Compound & Space group & Theory & Result \\
\hline
K2Au2ThSe4 & C2/m & r2SCAN+rVV10 & unsigned quadrupole coupling constant (QCC) of Au 197 MHz; highest nuclear quadrupole resonance frequency of gold 98.4 MHz \\
Pd2AuZn4 & I4/mmm & r2SCAN & unsigned quadrupole coupling constant (QCC) of Au 211 MHz; highest nuclear quadrupole resonance frequency of gold 106 MHz \\
CaHfPt & P4/nmm & r2SCAN & unsigned quadrupole coupling constant (QCC) of Hf 1115 MHz; highest nuclear quadrupole resonance frequency of hafnium 239 MHz; electric field gradient V_zz at Pt -16.0 ×10²¹ V/m²; EFG asymmetry (Pt) 0.00 \\
MnAu2Zn2 & C2/m & r2SCAN & unsigned quadrupole coupling constant (QCC) of Au 93.5 MHz; highest nuclear quadrupole resonance frequency of gold 50.8 MHz \\
CaIrAsO6 & P-31c & r2SCAN & unsigned quadrupole coupling constant (QCC) of Ir 446 MHz; highest nuclear quadrupole resonance frequency of iridium 223 MHz \\
NbIrSi & Pnma & r2SCAN & unsigned quadrupole coupling constant (QCC) of Ir 88.5 MHz; highest nuclear quadrupole resonance frequency of iridium 50.0 MHz \\
Ti3Co2Ir & P4/mmm & r2SCAN & unsigned quadrupole coupling constant (QCC) of Ir 237 MHz; highest nuclear quadrupole resonance frequency of iridium 118 MHz \\
Ba2Ir2In & Immm & r2SCAN & unsigned quadrupole coupling constant (QCC) of Ir 236 MHz; highest nuclear quadrupole resonance frequency of iridium 132 MHz \\
Zr2CuAu & Pmma & r2SCAN & unsigned quadrupole coupling constant (QCC) of Au 170 MHz; highest nuclear quadrupole resonance frequency of gold 90.9 MHz \\
NaAuPo & Pnma & r2SCAN+rVV10 & unsigned quadrupole coupling constant (QCC) of Au 465 MHz; highest nuclear quadrupole resonance frequency of gold 240 MHz \\
Ca2AuSn & P4/mmm & r2SCAN & unsigned quadrupole coupling constant (QCC) of Au 141 MHz; highest nuclear quadrupole resonance frequency of gold 70.4 MHz \\
YAgAu & I4mm & r2SCAN & unsigned quadrupole coupling constant (QCC) of Au 178 MHz; highest nuclear quadrupole resonance frequency of gold 89.1 MHz \\
PdAuZn4 & C2/m & r2SCAN & unsigned quadrupole coupling constant (QCC) of Au 57.9 MHz; highest nuclear quadrupole resonance frequency of gold 32.2 MHz \\
FrCdAuS2 & Cmme & r2SCAN+rVV10 & unsigned quadrupole coupling constant (QCC) of Au 707 MHz; highest nuclear quadrupole resonance frequency of gold 363 MHz \\
Ti3IrPd2 & P4/mmm & r2SCAN & unsigned quadrupole coupling constant (QCC) of Pd 2.96 MHz; highest nuclear quadrupole resonance frequency of palladium 0.887 MHz \\
MnPdPt2 & P4/mmm & r2SCAN & unsigned quadrupole coupling constant (QCC) of Pd 20.0 MHz; highest nuclear quadrupole resonance frequency of palladium 6.00 MHz; electric field gradient V_zz at Pt -2.76 ×10²¹ V/m²; EFG asymmetry (Pt) 0.40 \\
Ca2Cu3AuGa4 & P-4m2 & r2SCAN & unsigned quadrupole coupling constant (QCC) of Au 19.2 MHz; highest nuclear quadrupole resonance frequency of gold 9.62 MHz \\
SrNi2Ir & R3m & r2SCAN & unsigned quadrupole coupling constant (QCC) of Ir 342 MHz; highest nuclear quadrupole resonance frequency of iridium 171 MHz \\
Hf2IrPt5 & Pbam & r2SCAN & unsigned quadrupole coupling constant (QCC) of Ir 101 MHz; highest nuclear quadrupole resonance frequency of iridium 52.1 MHz \\
MnAu3Zn5 & P6_3/mcm & r2SCAN & unsigned quadrupole coupling constant (QCC) of Au 175 MHz; highest nuclear quadrupole resonance frequency of gold 96.7 MHz \\
SrAu2Ga5 & C2/m & r2SCAN & unsigned quadrupole coupling constant (QCC) of Au 144 MHz; highest nuclear quadrupole resonance frequency of gold 72.6 MHz \\
BaIrGe3 & I4mm & r2SCAN & unsigned quadrupole coupling constant (QCC) of Ir 24.0 MHz; highest nuclear quadrupole resonance frequency of iridium 12.0 MHz \\
La8Sc2In & C2/m & r2SCAN & unsigned quadrupole coupling constant (QCC) of In 20.6 MHz; highest nuclear quadrupole resonance frequency of indium 3.37 MHz \\
Gd2IrAl4Ge2 & I4/mmm & r2SCAN & unsigned quadrupole coupling constant (QCC) of Ir 230 MHz; highest nuclear quadrupole resonance frequency of iridium 115 MHz \\
Cu2AuAl2 & C2/m & r2SCAN & unsigned quadrupole coupling constant (QCC) of Au 163 MHz; highest nuclear quadrupole resonance frequency of gold 90.3 MHz \\
Sr2CaN & Immm & r2SCAN+rVV10 & unsigned quadrupole coupling constant (QCC) of Ca 9.06 MHz; highest nuclear quadrupole resonance frequency of calcium 1.93 MHz; electric field gradient V_zz at N -0.45 ×10²¹ V/m²; EFG asymmetry (N) 0.89; unsigned quadrupole coupling constant (QCC) of N 0.224 MHz; highest nuclear quadrupole resonance frequency of nitrogen 0.218 MHz \\
ordered Ba3In0.5Al0.5 & I4/mmm & r2SCAN & unsigned quadrupole coupling constant (QCC) of Al 2.47 MHz; highest nuclear quadrupole resonance frequency of aluminum 0.740 MHz \\
Ba12PdAu6 & R-3 & r2SCAN & unsigned quadrupole coupling constant (QCC) of Au 194 MHz; highest nuclear quadrupole resonance frequency of gold 102 MHz \\
LaIr3AuB & P6/mmm & r2SCAN & unsigned quadrupole coupling constant (QCC) of Au 332 MHz; highest nuclear quadrupole resonance frequency of gold 166 MHz; electric field gradient V_zz at B -0.31 ×10²¹ V/m²; unsigned quadrupole coupling constant (QCC) of B 0.305 MHz; highest nuclear quadrupole resonance frequency of boron 0.153 MHz \\
Lu3Ir2Hg & P4/mmm & r2SCAN & unsigned quadrupole coupling constant (QCC) of Hg 33.3 MHz; highest nuclear quadrupole resonance frequency of mercury 16.6 MHz \\
Rb2Hg2TeO6 & C2/m & r2SCAN & unsigned quadrupole coupling constant (QCC) of Hg 297 MHz; highest nuclear quadrupole resonance frequency of mercury 153 MHz \\
CuAuGe & P4/nmm & r2SCAN & unsigned quadrupole coupling constant (QCC) of Au 107 MHz; highest nuclear quadrupole resonance frequency of gold 53.6 MHz \\